First-principles data

With HSE, we obtain for mercury substituting for zinc in Rh3Zn (space group No. 139) (1 out of 8) a density of states within about 0.4 eV of the Fermi energy of 0.545 states/eV per atom.

Calculations on a neutral silicon vacancy in Ge11Si (space group No. 115) (Ge-rich environment, 48 atoms per supercell) with PET-OMat-S (machine-learned potential) yield a formation enthalpy of 2.3 eV.

With GGA-PBEsol, we obtain for Sr5BiAs2 (space group No. 140) a density of states within about 0.4 eV of the Fermi energy of 0.312 states/eV per atom.

With SOGGA, we obtain for lead substituting for tin in ZrCuSn (space group No. 187) (1 out of 12) a density of states within about 0.4 eV of the Fermi energy of 0.457 states/eV per atom.

Calculations on As4SO3 (space group No. 1) with r2SCAN+D3(BJ) yield an electron band mass of 0.55 mₑ.

With r2SCAN+D3(BJ), we obtain for tantalum substituting for zirconium (next to 4 S and 2 Se) in ZrSSe (space group No. 6) (1 out of 8) (remark: doubtful) a net μ_spin per cell of 0.997 μB and a maximum atom-resolved spin moment of 0.355 μB.

Calculations on Ta2Nb4Si5 (space group C2/c) with r²SCAN yield an a-axis lattice constant of 9.463 Å, a b of 16.76 Å and a length of lattice vector c of 5.207 Å.

With DFT-LDA, we obtain for ZrTi2H4 (space group No. 227) a calculated highest occupied to lowest unoccupied eigenvalue gap of 0.000 eV.